Q: What does rev-vdW-DF2 give for the reaction H2* + F* → HF* + H* on Mo(110) precovered with 7.1 F per nm² (1.12 nm² cell) (remark: not checked against measurements; the layer rearranges into a higher form than its reference, and a lower one may exist; an adsorbed state may be short-lived)?
A: The ΔE_rxn (species adsorbed separately) is 0.33 eV.

Q: What does rev-vdW-DF2//r2SCAN+rVV10 give for the reaction C (adatom) + Si (top layer) → C (top layer) + Si (adatom) (an adatom's exchange into the top layer) on 2×1-reconstructed clean Si(001) surface at +1.5% biaxial in-plane strain (surface supercell of 2.44 nm²) (remark: not checked against measurements; a bare dimer is flat rather than buckled in some state; on this stretched face a flat dimer may be lower)?
A: The ΔE_rxn is -0.49 eV.

Task: estimate the RPBE//r2SCAN+rVV10 result for the ligand transfer F* + HCl → Cl* + HF, which hands Cl to a top Zr atom (originally bonded to 5 F and 3 O) on F-terminated m-ZrO₂(1̄11) (18.0 F nm⁻²) (cell area 1.33 nm²) (remark: not checked against measurements; the ligand ends on another atom; the starting site has a lower form; the surface is metastable, as it has a lower form).
Answer: net reaction energy including product desorption, relative to the separated reactants 0.67 eV

Q: What does ωB97M-V//r2SCAN+rVV10 give for the reaction Ru(dmbd)(CO)3 → Ru(dmbd)(CO)2* + CO (Ru(dmbd)(CO)3 = tricarbonyl(2,3-dimethylbutadiene)ruthenium) on β-Si₃N₄(0001) surface with OH and NH densities of 6.0 and 6.0 nm⁻², respectively (supercell area of 1.50 nm²) (remark: not checked against measurements; the slab has a lower form)?
A: The energy change of reaction from isolated reactants to adsorbed products is 0.36 eV, the energy of the separated products relative to the separated reactants is 0.56 eV and the gaseous product desorption energy is 0.20 eV.

Q: What does rev-vdW-DF2 on r2SCAN+rVV10 geometries give for the reaction Si-O + HBr → Si-Br + H-O of one molecule with one Si-O bond in SiO₂ (amorphous) (for one representative 1.6 Å Si–O bond, attacked Si coordinated by 4 O, leaving O by 2 Si, Si–O–Si angle 165°) (remark: the same calculation in r2SCAN+rVV10 missed its lab check on reaction energies; a learned potential made the glass; the attacked bond doesn't fully break)?
A: The Δ_rE relative to the infinitely separated molecule and glass, negative if exoergic is 1.27 eV.

Task: estimate the optB88-vdW//rev-vdW-DF2 result for SiH₂CH₃ dissociation into CH₃ and SiH₂ on the Si-terminated (011) surface of PtSi (lattice axes b < a < c) (remark: not checked against measurements).
Answer: ΔE_rxn (species adsorbed separately) -0.26 eV

Q: What does optB88-vdW//rev-vdW-DF2 give for the surface reaction BH(ads) → B(ads) + H(ads) on Co(0001) (remark: not checked against measurements)?
A: The ΔE_rxn (species adsorbed separately) is 0.33 eV.

Task: estimate the rev-vdW-DF2 result for the elementary step CH₃C(ads) → CH₃(ads) + C(ads) on tetragonal WSi₂(112) with Si termination (remark: not checked against measurements; the surface itself rearranges).
Answer: ΔE_rxn (species adsorbed separately) 0.36 eV

Q: What does r2SCAN+rVV10//rev-vdW-DF2 give for the reaction cyclo[CH(SiI2)CHCHCHCH]* → cyclo[CH(SiI)CHCHCHCH]* + I* on Si-terminated MnP-type RhSi(011) (axes b < a < c) (remark: not checked against measurements)?
A: The ΔE_rxn (species adsorbed separately) is 0.16 eV.

Task: estimate the r2SCAN+rVV10 result for the reaction [C4H9S]* + HfCp(NMe2)3 → NMe2* + [C4H9S]Hf(C5H5)(NMe2)2 (HfCp(NMe2)3 = (cyclopentadienyl)tris(dimethylamido)hafnium) at a full inhibitor layer of butanethiol (bound by BuSH + OH* → C4H9S* + H2O; 3.3 per nm²), less one molecule per cell, on amorphous HfO₂ with 6.7 OH per 100 Å² of surface (supercell area of 1.19 nm²) (remark: not checked against measurements; one patch of a glass that a learned potential made; the separated products may be too high).
Answer: energy of the separated products relative to the separated reactants 1.37 eV

Q: What does RPBE//rev-vdW-DF2 give for CH₂OH* -> HCHO* + H* on IrSi(011) with Si termination, in the b < a < c setting (remark: not checked against measurements)?
A: The ΔE_rxn (species adsorbed separately) is -0.64 eV.

Q: What does r2SCAN+rVV10//rev-vdW-DF2 give for conversion of surface-bound cyclo[CH(O)CHCHCHCH] to cyclo[CCH(O)CHCHCH] by O adatoms, with OH* as co-product, on Rh(211) (remark: not checked against measurements; the slab's lower magnetic state isn't used)?
A: The ΔE_rxn (species adsorbed separately) is -0.29 eV.

Task: estimate the r2SCAN+rVV10//rev-vdW-DF2 result for the reaction Ru(CH3NC(CH3)NCH2)(Me-amd)* → Ru(Me-amd)* + CH3NC(CH3)NCH2* on Ru(0001) (Me-amd: N,N'-dimethylacetamidinate) (remark: this method puts whole depositions too far uphill).
Answer: ΔE_rxn (species adsorbed separately) 0.08 eV

Task: estimate the rev-vdW-DF2 result for TiNF₃* decomposition to TiF₃* + N* on the mixed N–Ti termination of TiN(100) (remark: this method puts whole depositions too far uphill).
Answer: ΔE_rxn (species adsorbed separately) 2.60 eV

Q: What does RPBE//r2SCAN+rVV10 give for the ligand transfer F* + Si(CH3)3(NMe2) → NMe2* + SiF(CH3)3, which hands NMe2 to a top Al atom (originally bonded to 3 O and 3 F) on α-Al₂O₃(0001) slab with a fluorinated surface holding 15.3 F per nm² (cell area 1.37 nm²) (remark: not checked against measurements; a surface atom is also pulled from its site; the product has a lower form)?
A: The net reaction energy including product desorption, relative to the separated reactants is 1.55 eV and the energy change on desorption of the gaseous product is -0.14 eV.

Task: estimate the r2SCAN+rVV10//rev-vdW-DF2 result for the dissociation of adsorbed HCO into adsorbed CH and O on the Co/Si-terminated CoSi₂(110) surface (remark: not checked against measurements).
Answer: ΔE_rxn (species adsorbed separately) -1.79 eV